At the r2SCAN + one-dimensional multiphonon theory with HSE06 coupling level, a zinc antisite on the gallium site in GaInO$_4$Zn (space group P2/m) (cation-ordered structure, total magnetic moment 1 μB for q = 0 and 0 μB for q = -1) (remark: other routes probably dominate; such values missed their lab check badly, and real capture can be far faster) shows a σ$_n$ (direct multiphonon, 300 K, q = 0) of 2.9e-22 cm². According to LDA, a parallel bilayer of WS2 in AbA BcB stacking (under a vertical pressure of 1 GPa, sites lettered from the bottom, anions in capitals) (remark: not checked against measurements) has a distance from the top atomic plane of the lower layer to the bottom atomic plane of the upper layer of 2.829 angstrom, a ΔV (top vacuum − bottom vacuum) of -98.1 mV, an interlayer shear mode of rigid layers of 22.9 1/cm, a wavenumber of the rigid-layer breathing mode of 35.6 1/cm, an energy splitting of the two highest occupied bands at K of 114 meV and a mean on-site electrostatic potential of the top layer with respect to that of the bottom layer of -96.1 mV. According to scalar-relativistic CCSD(T), an isolated pair of neutral Y and Pb atoms (lowest electronic state found, relative to the separate atoms) (remark: not checked against measurements) has a potential energy of interaction with the atoms 1 Å apart of 289.1 eV. At the r2SCAN+rVV10 level, the reaction H* + H* → H2(g) (recombinative desorption) at two top atoms that surface each other across a trough (Ge-H and Ge-H) on hydrogen-passivated silicon (110) surface (in-plane supercell area 1.25 nm²) shows a change in activation barrier due to zero-point energy of -0.09 eV and a zero-point energy correction to the reaction energy to the separated products of -0.14 eV. At the r2SCAN+rVV10 level, (Mg, Zr) co-doped layered hexagonal AlN with 25% Mg and 25% Zr on the cation sites, layers held flat (σ = 0, single SQS configuration, Al$_{24}$Mg$_{12}$Zr$_{12}$N$_{48}$) (remark: not checked against measurements) shows a lattice parameter a of 3.489 angstrom and a cell parameter c of 4.358 angstrom. At the scalar-relativistic ωB97M-V level, an isolated pair of neutral C and Sr atoms (lowest electronic state found, classical scattering by the repulsive part of the potential, by centre-of-mass energy) (remark: not checked against measurements) shows a diffusion cross-section Q⁽¹⁾ at E = 100 eV of 2.52 Å², a diffusion cross-section Q⁽¹⁾ at E = 300 eV of 1.45 Å², a diffusion cross-section Q⁽¹⁾ at E = 1000 eV of 0.655 Å² and a diffusion cross-section Q⁽¹⁾ at E = 3000 eV of 0.280 Å². According to RPBE//rev-vdW-DF2, SiClF* → SiF* + Cl* on the Si-terminated Mo$_5$Si$_3$(110) surface (remark: not checked against measurements) has a ΔE of reaction with adsorbates at infinite separation of -0.08 eV. According to PBEsol, a substitutional aluminum impurity in fcc Ir (space group Fm$\bar{3}$m) (remark: this method missed its lab check) has a principal value of the isotropic elastic dipole tensor, P (positive = expansive) of -1.3 eV.